Calculated properties

## α-cristobalite SiO₂ cut along the (101) plane and hydroxylated to 4.9 Q³ Si–OH groups per nm², etch step (*O)3Zr(OH) + HF(g) + H2O(g) → (*O)3ZrF + H2O(g) + H2O(g) (HF replacing OH, with H2O as the proton's relay; Zr in place of the reacting Si atom), 1.63 nm² cell
r2SCAN+rVV10 results
remark: the saddle covers only a later part of the step; the saddle may be that of another motion; so low a frequency is only rough
lower bound on the transition state's imaginary frequency: 84 cm-1